wurtzite AlN [P63mc], Hf on Al's site next to Zr on Al's site, charge 0, spin 1, about Cs symmetry, nucleus: Al with 4 N at 1.85 to 1.89 Å, 3.23 Å from the atom with the most spin, mean of 2 alike
functional: r2SCAN on HSE06 geometries
remark: the ground state is unsure
²⁷Al C_Q: 2.46 MHz
spin density integrated over the atom's Voronoi cell: 0.009 electrons

α-Al2O3 [#167], complex formed by a silicon-for-aluminum substitution and a magnesium-for-aluminum substitution (Si_Al–Mg_Al), charge +1, spin 1/2, about C1 symmetry, nucleus: Al with 6 O at 1.85 to 1.95 Å, 1.94 Å from the atom with the most spin
functional: r2SCAN on HSE06 geometries
²⁷Al C_Q: 3.49 MHz
spin density integrated over the atom's Voronoi cell: -0.005 electrons